Computed values

formula, symmetry, theory, bulk modulus B [GPa]
TaAu2, "Immm, No. 71", r²SCAN, 208
Ba3YRu2O9, P63/mmc, r²SCAN, 130
NdThOs3Si3, "P4/nmm, No. 129", r²SCAN, 127
MgCu4Sn-type YMgNi4, -, r²SCAN, 134
HgCdTe2, Pmc21, r²SCAN+rVV10, 43
La3Ir5Si, "P-3m1, No. 164", PBE, 160
CdPoO3, "Pna2_1, No. 33", r²SCAN+rVV10, 87
FeAl2BO6, Pmn21, r²SCAN+U, 191
Nb5Al4C5N4, "R3m, No. 160", r²SCAN, 256
α-Zr2N2S, -, PBE, 158
ZrCoP, "Pnma, No. 62", PBE, 196
Re2CoOs4Ir, "Amm2, No. 38", r²SCAN, 403
cubic Sr2NiWO6, -, r²SCAN+U, 156
MoNiP, "P-62m, No. 189", PBE, 240
LaNiIr3Be4, "P4/mmm, No. 123", r²SCAN, 168
MnCoSn4, P4/nbm, r²SCAN, 67